Simulation summary

compound	case	method	remark	result
Al2O3 on the cation-terminated (001) face of In0.5Ga0.5As	O atom (bonded to 4 Al at 1.81 to 1.99 Å; 3.9 Å from the defect's centre; 3.2 Å into the amorphous Al2O3 from the interface) at an O vacancy (charge +2; 5.8 Å into the amorphous Al2O3 from the interface) in a stack	HSE06 ΔSCF	atoms' shifts narrowly missed their lab check; one small model of the interface; the alloy is an ordered stand-in; atoms move off their sites	EB − ⟨EB⟩ for O 1s (average taken inside the amorphous Al2O3 without the defect) 0.80 eV
substoichiometric polar Pca2_1 ZrO2 with uncompensated oxygen vacancies occupying 6.25% of the O sublattice	stress-free, Zr32O60 cell, single domain, axis 1 the long one and 3 along the polarization as counted from fluorite	PBEsol	not checked against measurements	elastic constant C44 80 GPa; elastic constant C55 86 GPa; elastic constant C66 121 GPa